Computed values

At the r2SCAN level, the tetragonal (P42/nmc) phase of HfO₂ doped with Sc on 12.5% of cation sites, with 3.12% of the O sites vacant for charge compensation (unstressed, disorder represented by a single Hf₂₈Sc₄O₆₂ quasirandom cell) (remark: not checked against measurements; the tetragonal cell is distorted, and is tetragonal only on average) shows a pseudocubic short-axis length of 5.074 Å, a median of the three pseudocubic lattice parameters of 5.074 Å and a max(a_pc, b_pc, c_pc) of 5.151 Å.
At the r²SCAN+rVV10 level, Zr(NMe2)4 adsorbed on amorphous SiO2 with 4.1 Si-CH3 per nm² (not dissociated, surface concentration 0.69E14 cm-2) (remark: one small patch, and a learned potential made the glass) shows a net charge of the adsorbed species by Bader partitioning of 0.03 e and a vacuum-level change caused by the adsorbate of 0.12 eV.
According to transition-state theory on r²SCAN+rVV10, the reaction MoCl4* + H2 → MoHCl3* + HCl on AlN(0001), with NH2 on three in four of the top Al atoms and NH3 on the rest, carrying the product of N-H* + MoCl5 → N-MoCl4* + HCl (1.00 nm² cell, gas at 10 Pa) (remark: not checked against measurements; the polar slab has an unscreened field; the precursor's own reaction is doubtful) has a log10 of the net turnover frequency in s⁻¹ at 150 °C, neglecting competing reactions of -13.0, a log10 of the net turnover frequency in s⁻¹ at 250 °C, neglecting competing reactions of -10.0, a log10 of the net turnover frequency in s⁻¹ at 350 °C, neglecting competing reactions of -7.9 and a log10 of the net turnover frequency in s⁻¹ at 450 °C, neglecting competing reactions of -6.3.
At the r2SCAN level, Cl at the coincidence interface of Rh(111) with bcc Ta(110) (substituting on the most open Rh site, one solute atom per 0.75 nm², matched at 6:5 surface cells, rotated by 19.5°, Ta strained by -0.4% and -2.4%) (remark: not checked against measurements; an idealized interface, with no sites tried inside the Ta) shows a segregation energy from substitutional solution in bulk rhodium (negative when the solute is bound) of -0.49 eV.
According to DD-PBE0, hydrogen interstitial (H_i) in a-In-Ga-Zn-O with In:Ga:Zn = 3:1:1 (remark: a learned potential made the glass; not checked against measurements; some of its traps are shallow in r2SCAN, and may ionise in a larger cell) has a SD over sites of E(OH beside 2 trapped e⁻) − E(hydride) at q = -1 of 0.37 eV.
According to r²SCAN+rVV10, Cl₂ adsorbate on a hydroxylated monoclinic ZrO₂(-111) surface with a bridging OH coverage of 4.5 per nm² (not dissociated, surface concentration 0.75E14 cm-2) (remark: at best metastable, as a reacted form is lower in r2SCAN+rVV10; a bond of the surface opens) has a slab deformation energy of 1.15 eV, a deformation energy of the adsorbate of 0.72 eV, an interaction energy of adsorbate and substrate frozen in their adsorbed geometries of -2.80 eV, a nonlocal dispersion contribution to the adsorption energy of -0.26 eV, a ΔZPE of adsorption of 0.03 eV and a largest harmonic wavenumber of the adsorbed species of 369 cm^-1.
At the r²SCAN-D4/SMD//B3LYP-D4 level, hydrolysis of the Si–O bond in the SiO₂ cluster model Si(OH)₃-OSiH₃ by H2O in aqueous solution (associative pathway in pure water, 2 extra explicit H2O) (remark: this method missed its lab check; the change with temperature is unreliable) shows a log10 k (Eyring, per bond, k in s⁻¹, 80 °C, pure water) of -0.4 and a log10 k (Eyring, per bond, k in s⁻¹, 160 °C, pure water) of 0.1.
At the PBEsol on HSE06 geometries level, the model's 2 O atoms bonded to four In in the amorphous In3GaZn2O8 in a stack of amorphous Al₂O₃ on an amorphous In₃GaZn₂O₈ substrate (remark: atoms' shifts narrowly missed their lab check; one small model of the interface) shows a mean initial-state O 1s binding energy shift relative to the average in the amorphous In₃GaZn₂O₈ interior of 0.05 eV, a min. initial-state O 1s CLS (vs. a-In₃GaZn₂O₈ interior average) of -0.02 eV and a highest initial-state O 1s binding energy shift with respect to the average inside the a-In₃GaZn₂O₈ of 0.12 eV.